First-principles data

crystal & space group & system & theory & remark & result \\
\hline
zinc-blende GaAs & F-43m & interstitial Al, charge +1 & PBEsol (partly with r²SCAN force constants) + T-matrix & not checked against measurements; the defect's scattering is probably a little low; a weak resonance can come from the cell's size & resonance frequency for phonon scattering 3.6 THz \\
C6* chain scission to CCCCC* and C* over Al-terminated Al$_{3}$Ta(110) & - & chain-C6: a chain of bare carbon atoms & harmonic transition-state theory on RPBE//rev-vdW-DF2 & - & log10 k$_{fwd}$ (s⁻¹) at 200 °C -3.4; log10 k$_{fwd}$ (s⁻¹) at 300 °C -0.7; log10 k$_{fwd}$ (s⁻¹) at 400 °C 1.3; log10 of the reverse rate constant in s⁻¹ at 300 °C, per site at unit coverages 7.5 \\
reaction Rh(EtCp)(cod)* + H* → Rh(cod)* + EtCpH* on Rh(111) & - & EtCpH: 1-ethylcyclopentadiene, cod: 1,5-cyclooctadiene & r²SCAN+rVV10//rev-vdW-DF2 & the same calculation in rev-vdW-DF2 missed its lab check; only an estimate, as no saddle converged; the slab's lower magnetic state isn't used; further bonds break past the saddle & E$_{a}$ relative to separately adsorbed reactants 0.93 eV \\
beta-Si3N4 & P63/m & P on Si's site next to interstitial H, charge -2 & r²SCAN & such values missed their lab check; the frozen core may make Si's shifts 10 to 20% too large & Si 2p binding energy shift from the defect-free crystal in the initial-state approximation, for one atom 2.8 Å from the defect centre (lower value of 2 site types at this distance) -1.47 eV; Si 2p BE shift vs. defect-free bulk in the initial-state approximation (single atom 2.8 Å from the defect centre, higher-valued of 2 environments at this distance) -1.02 eV; initial-state shift in Si 2p core-electron binding energy (ΔCEBE) from its perfect-crystal value, for a single atom 2.9 Å from the defect center -1.21 eV; Si 2p binding energy shift from the defect-free crystal in the initial-state approximation, for one atom 3.0 Å from the defect centre (lower value of 2 site types at this distance) -1.76 eV; Si 2p BE shift vs. defect-free bulk in the initial-state approximation (single atom 3.0 Å from the defect centre, higher-valued of 2 environments at this distance) -0.97 eV; initial-state shift in Si 2p core-electron binding energy (ΔCEBE) from its perfect-crystal value, for a single atom 3.1 Å from the defect center -1.71 eV \\
amorphous In-Ga-O with In:Ga = 3:1 & - & O atom (bonded to 4 In; 3.29 Å from the defect) at interstitial H (charge +1; as a hydroxyl; nearest metals In at 2.5 Å, In at 2.6 Å, In at 2.8 Å, In at 2.9 Å and In at 2.9 Å) & r²SCAN & not checked against measurements; a learned potential made the glass; without the cell's charged background, about 0.2 eV higher per unit of positive charge; with the core hole its sign may differ & initial-state O 1s core-level shift (CLS) from the mean O binding energy in the defect-free film 0.02 eV; initial-state ΔBE(O 1s) vs. the same atom without the defect 0.10 eV \\
SiHN(C(CH3)(NCH3))(CH3) adsorbed on Sc/Si-terminated ScSi(010) (axes c < a < b) & - & - & RPBE//rev-vdW-DF2 & the same calculation in rev-vdW-DF2 missed its lab check; the program warned about an electronic state & formation energy (gas-phase reference states: CH$_{4}$, NH$_{3}$, SiH$_{4}$, H$_{2}$) 4.52 eV \\
amorphous In-Ga-Zn oxide (In:Ga:Zn = 1:3:6) & - & O atom (bonded to 2 Ga and 1 Zn; 3.80 Å from the defect) at an O vacancy (charge +2; the missing O was bonded to 1 In, 1 Ga and 1 Zn; nearest metals Ga at 2.3 Å, Zn at 2.4 Å, In at 2.5 Å, Ga at 2.7 Å and Zn at 3.2 Å) & r²SCAN & not checked against measurements; a learned potential made the glass; without the cell's charged background, about 0.2 eV higher per unit of positive charge; with the core hole its sign may differ & initial-state O 1s core-level shift (CLS) from the mean O binding energy in the defect-free film -0.19 eV; initial-state ΔBE(O 1s) vs. the same atom without the defect 0.04 eV \\
free-standing (001) slab of polar orthorhombic (Pca21) ZrO$_{2}$ with 6 cation layers & - & polar along c, 1×2 in-plane supercell, 2 ion pairs adsorbed (OH⁻ on the positive side, H⁺ on the negative side), 1 substitutional strontium on zirconium sites and 1 oxygen vacancy per 53 Å² supercell, dopants in the cation plane nearest the positive polar surface & PBEsol on r²SCAN+rVV10 geometries & not checked against measurements & E$_{sol}$ vs. SrO (rock salt, consumed) and ZrO$_{2}$ (monoclinic, released) -1.234 eV per Sr \\
silicon carbide & P6$_{3}$mc, no. 186 & polytype 4H, hydrostatic tensile loading & r²SCAN & - & hydrostatic tensile stress at a mean linear strain of 12% 38.7 GPa; hydrostatic tensile stress at a mean linear strain of 14% 39.8 GPa; hydrostatic tensile stress at a mean linear strain of 16% 40.1 GPa; hydrostatic tensile stress at a mean linear strain of 18% 39.7 GPa \\
one Cr atom on free-standing monolayer 1T-SnS2 with two S vacancies, one in each face and as close as they can be & - & where it lands & r²SCAN+rVV10 & the spin state depends on the k-mesh & Hirshfeld spin population of Cr, N↑ − N↓ 3.05 μ_B; total magnetization 4 μ_B \\
the aqueous cleavage of the Si-O bond of Si(CH3)3-OSiH3 (a cluster model of a low-k organosilicate) by water & - & 3 further explicit waters, in pure water, direct path with no adduct & PBE0-D3(BJ)/SMD//B3LYP-D4 & this method missed its lab check; the change with temperature is unreliable & log10 of the per-bond transition state theory rate in s⁻¹ at 80 °C in pure H2O -10.2; log10 of the per-bond transition state theory rate in s⁻¹ at 160 °C in pure H2O -7.5 \\
SiH$_{3}$CH$_{3}$* on Si-terminated C54-TiSi$_{2}$(111) & - & - & RPBE//rev-vdW-DF2 & the same calculation in rev-vdW-DF2 missed its lab check & E$_{ad}$ (negative = bound) 0.19 eV; energy of formation from CH$_{4}$(g), SiH$_{4}$(g) and H$_{2}$(g) 0.51 eV \\
amorphous In-Ga-Zn oxide (In:Ga:Zn = 5:1:3) & - & O atom (bonded to 2 In and 2 Zn; 3.85 Å from the defect) at interstitial H (charge +1; as a hydroxyl; nearest metals Zn at 2.4 Å, In at 2.7 Å, Ga at 2.8 Å, In at 2.8 Å and Zn at 3.0 Å) & r²SCAN & such values missed their lab check; a learned potential made the glass & NQCC C_Q for ¹⁷O 1.90 MHz; quadrupolar asymmetry parameter η$_{Q}$ 0.43 \\
Sn at the fcc Au Σ7 (321)[-111] symmetric tilt GB & - & segregation site: most open Au, boundary area per solute atom = 0.95 nm² & r²SCAN & this method missed its lab check & segregation energy ΔE$_{seg}$ from a bulk Au substitutional site (negative if bound) -0.48 eV \\
amorphous Ga-Zn oxide (Ga:Zn = 1:2) & - & Zn atom (bonded to 4 O; 2.36 Å from the defect) at interstitial H (charge -1; as a hydroxyl; nearest metals Zn at 2.4 Å, Ga at 2.5 Å, Zn at 2.5 Å, Zn at 2.5 Å and Ga at 3.0 Å) & r²SCAN & not checked against measurements; a learned potential made the glass; metals trap two of the electrons, and in HSE06 such forms are almost never as stable as charge +1; without the cell's charged background, about 0.2 eV higher per unit of positive charge; with the core hole its sign may differ & initial-state Zn 1s core-level shift (CLS) from the mean Zn binding energy in the defect-free film -0.20 eV; initial-state ΔBE(Zn 1s) vs. the same atom without the defect 0.17 eV \\
the reaction Ir(EtCp)(cod)* → Ir(cyclo[C(CHCH3)CHCHCHCH])(cod)* + H* on Ir(111) precovered with 1.2 (EtCp) per nm² & - & 1.61 nm² cell, cod: 1,5-cyclooctadiene & harmonic transition-state theory on r²SCAN+rVV10//rev-vdW-DF2 & the same calculation in rev-vdW-DF2 missed its lab check on clean surfaces' barriers; the barrier may be too high, as the path starts above the reactants' lowest state; any barrier to entering the layer is left out; may be too fast, as any rise to the separated fragments isn't counted & log10(s$_{r}$) at 300 °C, with s$_{r}$ the reactive sticking coefficient without blocking by the layer 0.0 \\
N$_{2}$H$_{4}$(ad) → NH$_{2}$NH(ad) + H(ad) on EtCp/Ru(0001) (EtCp precoverage 1.3 × 10¹⁴ cm⁻²) & - & surface cell area 1.59 nm² & harmonic transition-state theory on r²SCAN+rVV10//rev-vdW-DF2 & the same calculation in rev-vdW-DF2 missed its lab check on clean surfaces' barriers; any barrier to entering the layer is left out & log10(s$_{r}$) at 300 °C, with s$_{r}$ the reactive sticking coefficient without blocking by the layer 0.0 \\
isolated neutral Cu–Pt diatomic system & - & lowest-energy electronic solution found, head-on encounter, energy as E$_{CM}$ & scalar-relativistic MP2 & not checked against measurements; lacks spin-orbit coupling, which matters here; less sure, as one determinant describes the pair poorly & closest-approach distance at 30 eV 1.349 angstrom \\
lone Mn atom on a substrate-free pristine InSe single layer & - & TS for passing through the sheet & r²SCAN+rVV10 & the spin state depends on the k-mesh; the top is a crossing of two electronic states & Hirshfeld spin population of Mn, N↑ − N↓ 4.07 μ_B; total magnetization 3 μ_B \\
isolated neutral Tc–Au diatomic system & - & lowest unrestricted SCF solution located & scalar-relativistic Hartree-Fock & unlike r2SCAN's & number of spin-up minus spin-down electrons with the atoms 0.45 Å apart 2; number of spin-up minus spin-down electrons with the atoms 0.6 Å apart 4; number of spin-up minus spin-down electrons with the atoms 0.7 Å apart 4; number of spin-up minus spin-down electrons with the atoms 0.9 Å apart 4; number of spin-up minus spin-down electrons with the atoms 1.8 Å apart 6 \\
gas-phase reaction Y(vinyl)3 → Y(vinyl)2 + vinyl & - & - & a collision-limit estimate on r²SCAN-D4//PBE0-D3(BJ) & not checked against measurements & log10 of the upper limit to the high-pressure-limit rate constant (s⁻¹) at 200 °C -16.2; log10 of the upper limit to the high-pressure-limit rate constant (s⁻¹) at 300 °C -10.1; log10 of the upper limit to the high-pressure-limit rate constant (s⁻¹) at 400 °C -5.7 \\
P substituting for one Al atom at a depth of 2.5 Å in Al/Sc-terminated Al$_{3}$Sc(111) & - & - & rev-vdW-DF2 & this method missed its lab check on pure metals & substitutional impurity formation energy (μ_P set by gaseous PH$_{3}$ minus 3/2 H$_{2}$, μ_Al by bulk solid Al) -0.69 eV; E$_{segr}$ from a like site at 4.9 Å depth to this site (negative if exothermic) -0.30 eV \\
GaN (wurtzite) & - & (0001) film, 0% biaxial strain, homogeneous polarization switching via the h-BN-like structure & HSE06 on r²SCAN+rVV10 geometries & not checked against measurements & activation barrier for ferroelectric switching 584.1 meV per formula unit \\
isolated neutral Ti–Cr diatomic system & - & lowest-energy electronic solution found, head-on encounter, energy as E$_{CM}$ & scalar-relativistic r²SCAN & not checked against measurements; r2SCAN's free Ti atom has a configuration that isn't the lowest in CCSD(T) & closest-approach distance at 1 eV 1.493 angstrom; closest-approach distance at 3 eV 1.409 angstrom; closest-approach distance at 10 eV 1.272 angstrom; closest-approach distance at 30 eV 1.100 angstrom; closest-approach distance at 100 eV 0.881 angstrom \\